Calculated properties

| crystal | case | functional | remark | log10 of the rate constant in cm³ molecule⁻¹ s⁻¹ (100 °C, high-pressure limit) | log10 of the rate constant in cm³ molecule⁻¹ s⁻¹ (200 °C, high-pressure limit) | log10 of the rate constant in cm³ molecule⁻¹ s⁻¹ (300 °C, high-pressure limit) | log10 of the rate constant in cm³ molecule⁻¹ s⁻¹ (400 °C, high-pressure limit) |
|---|---|---|---|---|---|---|---|
| vapor-phase protonolysis (η⁵-C5H5)Ta(CO)4 + HCl → TaCl(CO)4 + CpH | - | transition-state theory with Eckart tunneling on ωB97M-V//ωB97X-D3(BJ) | this method missed its lab check on rates | -35.7 | -31.0 | -27.9 | -25.7 |
| gas-phase protolysis Nb(N(CH3)2)5 + N2H4 → Nb(N(CH3)2)4(NH2NH) + HN(CH3)2 | - | transition-state theory with Eckart tunneling on ωB97M-V//ωB97X-D3(BJ) | this method missed its lab check on rates | -20.2 | -19.3 | -18.7 | -18.2 |
| the gas-phase abstraction Ta(CH3)3Cl2 + OH → Ta(CH2)(CH3)2Cl2 + H2O | - | transition-state theory with Eckart tunneling on PW6B95-D3(BJ)//ωB97X-D3(BJ) | not checked against measurements; overstated, as the saddle lies below the reactants; the pair may be trapped as a complex | -9.7 | -10.2 | -10.6 | -10.8 |
| the gas-phase ligand exchange Ni(acac)2 + SiH3N(CH3)2 → Ni(N(CH3)2)(acac) + SiH3OC(CH3)(CHC(CH3)(O)) | acac: acetylacetonate | transition-state theory with Eckart tunneling on r2SCAN-D4//ωB97X-D3(BJ) | not checked against measurements; a ground state's spin is unsure; a far lower saddle may exist | -24.7 | -23.1 | -22.1 | -21.3 |
| homogeneous gas-phase step Cu(2,4-pentanedionate)2 + Cl ⟶ Cu(CH3C(O)CHC(CH2)O)(2,4-pentanedionate) + HCl | acac: acetylacetonate | transition-state theory with Eckart tunneling on PBE0-D3(BJ)//ωB97X-D3(BJ) | not checked against measurements | -9.4 | -9.4 | -9.4 | -9.4 |
| the gas-phase oxidative addition Pt(PF3)3 + CH3CH2I → Pt(C2H5)I(PF3)3 | - | transition-state theory with Eckart tunneling on r2SCAN-D4//ωB97X-D3(BJ) | the same calculation in ωB97M-V missed its lab check on rates; may be far slower at low pressure; backside and radical paths weren't searched | -27.8 | -25.1 | -23.4 | -22.2 |
| metathesis reaction WH(CH3)5 + AlH3 → WH2(CH3)4 + AlH2(CH3) in the gas phase | - | transition-state theory with Eckart tunneling on CCSD(T)//ωB97X-D3(BJ) | not checked against measurements; in ωB97M-V at 300 °C it's limited by collisions, so only an upper bound; overstated, as the saddle lies below the reactants; the pair may be trapped as a complex; its basis overbinds saddles with such heavy atoms, so the barrier is probably too low | -9.4 | -9.3 | -9.3 | -9.2 |
| the gas-phase protolysis Al(CH3CH(CH3)O)(CH3)2 + HBr → Al(CH3CH(CH3)O)(CH3)Br + CH4 | - | transition-state theory with Eckart tunneling on r2SCAN-D4//ωB97X-D3(BJ) | the same calculation in ωB97M-V missed its lab check on rates | -12.8 | -12.9 | -13.0 | -13.1 |